Compound & Symmetry & Case & Method & Remark & Result \\
\hline
SmNdGeBr2 & P3m1 & - & r2SCAN+rVV10 shifted to the HSE06 gap & 4f levels left out & calculated onset above band gap 0.34 eV; onset of direct absorption at 10 per μm 0.81 eV \\
CoCmO3 & R-3c & - & r2SCAN+U shifted to the HSE06 gap & - & refractive index at long wavelengths 2.48; electronic permittivity 6.13; refractive index at 589 nm 2.62; birefringence at long wavelengths 0.073; birefringence at 589 nm 0.088; onset of direct absorption at 1 per μm 2.91 eV \\
MnGa2TeS3 & P1 & - & r²SCAN & - & field gradient Vzz (Mn) 2.73 ×10²¹ V/m²; field gradient's asymmetry (Mn) 0.98; quadrupole coupling size (Mn) 21.8 MHz; highest NQR line (Mn) 5.78 MHz; field gradient Vzz (Te) -33.4 ×10²¹ V/m²; field gradient's asymmetry (Te) 0.67 \\
GaIrLa & P-62m & 193Ir Mössbauer spectroscopy & r²SCAN & - & mean isomer shift against Ir metal 1.46 mm/s \\